{"compound": "ZrHfMoSi6", "space_group": "P2", "method": "DFT-PBE", "formation energy [eV per atom]": -0.5}
{"compound": "PdCu2AuSn2", "space_group": "I4mm, no. 107", "method": "DFT-PBE", "formation energy [eV per atom]": -0.2}
{"compound": "GeIn2STe3", "system": "sheet", "method": "PET-OMAD-S (machine-learned potential)", "formation energy [eV per atom]": -0.2}
{"compound": "Na2AuNbO4", "space_group": "P-6m2, no. 187", "method": "DFT-PBE", "formation energy [eV per atom]": -1.5}
{"compound": "B2 TiRh", "space_group": "Pm-3m, no. 221", "measured": "TiRh (phase not stated): formation enthalpy -143 kJ/mol (calorimetry at 1400 K, high-temperature mixing calorimetry)", "method": "DFT-PBEsol", "formation energy [eV per atom]": -0.7}
{"compound": "ZnSn5O6", "space_group": "Cm, no. 8", "method": "DFT-PBE", "formation energy [eV per atom]": -1.2}
{"compound": "SbVO4", "space_group": "P-6m2, no. 187", "method": "PBE+D3(BJ)", "formation energy [eV per atom]": -1.2}
{"compound": "GaPS2Se2", "space_group": "P2/m, no. 10", "method": "DFT-PBEsol", "remark": "doubtful: it includes the strain energy of another functional's geometry", "formation energy [eV per atom]": -0.2}